First-principles data

Task: estimate the RPBE//rev-vdW-DF2 result for splitting of chemisorbed SiF2I into adsorbed SiF2 and an iodine adatom on Si-terminated NiSi2(111).
Answer: activation barrier from the adsorbed reactant 0.80 eV

Task: estimate the harmonic transition-state theory on rev-vdW-DF2 result for splitting of chemisorbed TiHI3 into adsorbed TiI3 and a hydrogen adatom on Al-terminated Al3Ti(110) (remark: this method missed its lab check on barriers; the saddle has no imaginary mode on a rigid slab).
Answer: log10 of the forward rate constant in s⁻¹ (200 °C) 6.6, log10 of the forward rate constant in s⁻¹ (300 °C) 7.7, log10 of the forward rate constant in s⁻¹ (400 °C) 8.5 and log10 of the backward rate constant in s⁻¹ (300 °C, per site at unit coverages) 9.5

Task: estimate the r2SCAN result for Re3N (space group No. 187) (remark: not checked against measurements).
Answer: squared Drude plasma energy (along a) 32.6 eV² and squared Drude plasma energy (along c) 52.2 eV²

Q: What does r2SCAN+rVV10 give for a hexagonal wurtzite Al0.67Sc0.33N(0001) slab between the Si-terminated (111) surfaces of two CoSi2 electrodes shorted together (8 cation planes thick, ordered alloy with zigzag chains of the rarer cation, fluorite-type CoSi2 strained to fit the film, abrupt single-domain model, at the interface that the polarization points away from) (remark: not checked against measurements; an electrode reconstructed)?
A: The distance from the film's outermost cations to the electrode's first plane is 2.30 Å, the buckling of the electrode's first plane is 0.25 Å, the Bader charge of the nearer half of the electrode is 5.02 e/nm², the mean Bader charge of the film's outermost N is -2.18 e and the greatest height of the film's N beyond its outermost cations is 0.76 Å.